Computed values

Within r²SCAN, a Ba2 O6 Pb1 Sb1(011) slab (C2/m) is found to have a γ$_{surf}$ of 0.5 J m⁻². Within HSE06, Na4 O5 U1 (I4/m) is found to have a computed VBM–CBM gap of 4.1 eV. Within r²SCAN, CoZn3 (I4/mmm) is found to have a net magnetization of 0.3 μ_B/atom. an Al6 O12 Te1(201) slab (C2/m) was studied in r²SCAN, where its γ$_{surf}$ equals 1.2 J m⁻². a Mo1 N4 V3(10$\bar{1}$8) slab (P6$_3$/mmc) was studied in r²SCAN, where its γ$_{surf}$ equals 2.6 J m⁻². B6 Na1 Si1 (Imma) was studied in MPB, on r²SCAN+rVV10 with the gap of HSE06, where its min. wavelength for anomalous dispersion (negative β$_2$) in a waveguide equals 579 nm. The (212) surface of HfTa2Sb (P42/mmc) was studied in r²SCAN+rVV10, where its electron work function equals 3.8 eV. Within Boltzmann equation in r²SCAN, Li2 Mg1 Sb1 Sc1 Sn1 (R3m) (temperature: 300, grain: 50) is found to have a Tr(κ$_L$)/3 at 300 K from DFT (r2SCAN) and the Boltzmann transport equation of 10.81 W/m·K, a lattice contribution to the thermal conductivity along the least conducting axis at 300 K, calculated by solving the BTE with the r²SCAN functional of 9.72 W/m·K, a ratio of largest to smallest principal lattice thermal conductivity at 300 K from the phonon Boltzmann equation at the r²SCAN level of 1.17, a r2SCAN BTE mode-averaged phonon linewidth normalized by frequency at 300 K of 1.58 %, a wave-like tunneling fraction of the lattice thermal conductivity at 300 K from the Boltzmann transport equation with r2SCAN of 0.80 % and an isotropically averaged lattice contribution to the thermal conductivity for a crystallite size of 50 nm at 300 K (DFT, r2SCAN) of 3.2 W/m·K. Within r²SCAN, the (210) surface of MgNbB4 (Pmma) is found to have an electron work function of 4.2 eV. ordered ZnHf$_{0.5}$Ti$_{0.5}$N$_2$ (Pm) was studied in r²SCAN, where its cell volume per atom equals 11 Å3/atom. As6 Si12 W1 (R$\bar{3}$) was studied in r²SCAN, where its shear modulus μ equals 39 GPa and its Young's modulus E equals 96 GPa. Within Eliashberg theory (on r²SCAN's linear response, with PBEsol's spin-orbit correction), Hf1 Nb4 Ta3 (Im$\bar{3}$m) (spin-orbit: if heavy) is found to have a superconducting coherence length in the clean limit of 15 nm, a superconducting gap variation across the Fermi surface (r2SCAN, SOC-corrected where applicable) of 18 % and an electron–phonon coupling constant times mean square phonon energy (r2SCAN, including any spin–orbit correction) of 288 meV². N3 Na1 (Pnnm) was studied in r²SCAN, where its shear modulus μ equals 13 GPa and its Young's modulus E equals 33 GPa. CaGa2AlON3 (P3m1) was studied in r²SCAN, where its net magnetization equals 0.0 μ_B/atom. Within r²SCAN, O1 Zr1 (Pm$\bar{3}$m) is found to have a net magnetization of 0.0 μ_B/atom. Ba1 I1 Sb1 (P2$_1$/m) was studied in r²SCAN+rVV10, where its bulk modulus B$_0$ equals 31 GPa. Within HSE06, Si2O3Br2 (C2) is found to have a computed minimum direct band gap of 6.02 eV and a computed E$_{gap}$ with SO coupling of 5.87 eV. Within r²SCAN, B15 Ta16 (Imm2) is found to have a shear modulus μ of 206 GPa and a Young's modulus E of 499 GPa. Within r²SCAN+rVV10, Ag2 O10 P1 Ti2 V1 (Pna2$_1$) (temperature: 300) is found to have a highest principal lattice thermal conductivity (LTC) at 300 K from an r2SCAN phonon BTE calculation of 1.08 W/m·K, an isotope-pure κ$_{ph}$ at T = 300 K, averaged over directions (BTE, r2SCAN) of 1.00 W/m·K, a four-phonon scattering fraction for heat-carrying modes at 300 K from the Boltzmann transport equation with r2SCAN of 15.2 %, a thermal-conductivity-weighted median phonon mean free path at 300 K from r2SCAN BTE calculations of 0.9 nm, a phononic thermal conductivity κ$_{ph}$ parallel to the crystallographic a axis at 300 K from the BTE at the r2SCAN level of 0.85 W/m·K and a κ$_{ph}$(300 K) parallel to b from the Peierls–Boltzmann equation at the r²SCAN level of 1.08 W/m·K. Ga5 Sb3 Ta2 Ti2 (P2) (element: Sb) was studied in r²SCAN+rVV10, harmonic, where its r2SCAN+vdW rms vibrational amplitude of Sb per Cartesian direction at 298 K equals 0.068 Å. Within r²SCAN+rVV10, a La1 Sb3 Te6(0001) slab (R3m) (different surface termination) is found to have a γ$_{surf}$ of 0.2 J m⁻². F3 La3 N2 (C2/m) was studied in r²SCANh, where its computed VBM–CBM gap equals 2.0 eV. a B8 Na1 Y1(100) slab (Cmmm) was studied in r²SCAN, where its electron work function equals 2.7 eV. Within HSE06, Ca3 Mg6 Si5 (P6$_3$/m) is found to have a computed minimum direct band gap of 0.75 eV. Within HSE06, Ga2 K1 P3 Zn1 (Ama2) (temperature: 300) is found to have a c-axis lattice thermal conductivity at 300 K from the Boltzmann transport equation with HSE06 of 1.74 W/m·K. Within phonons alone in PBEsol, at 300 K, Sc12C5S7 (P-31m) is found to have an electron MFP at 300 K of 11.2 nm. Within r²SCAN+rVV10, a Ga2 I3 Tl1(001) slab (P2$_1$/m) is found to have a γ$_{surf}$ of 0.3 J m⁻². Au2 Be3 (Cmcm) (wavelength: 633, thickness: 10) was studied in r²SCAN, where its chroma √(a*² + b*²) equals 15, its α$_{sol}$ (flat surface) equals 27 %, its T$_{vis}$ (daylight, 10 nm thick film) equals 40 %, its energy width of the hyperbolic regime equals 0.00 eV and its reflectance difference between polarizations at 633 nm equals 34 points. Within r²SCAN, Ga1 Ni1 Ta1 (F$\bar{4}$3m) is found to have a mean linear thermal expansion coefficient at 300 K within the full quasi-harmonic approximation (r2SCAN) of 7.0 ×10⁻⁶ K⁻¹ and a r²SCAN fraction of the positive part of CTE(300 K) compensated by modes with γ$_i$ < 0 of 0.00 %. Within r²SCAN+U, BiRuO4 (P21/c) is found to have a wavenumber of the lowest optical phonon at the Γ point of 52 cm^-1. HfTa4As5 (I41md) was studied in r²SCAN+rVV10, where its ΔE$_f$ equals -0.7 eV per atom. Be1 Ga2 O6 Sn1 (Pnma) was studied in HSE06, where its net magnetization equals 0.0 μ_B/atom.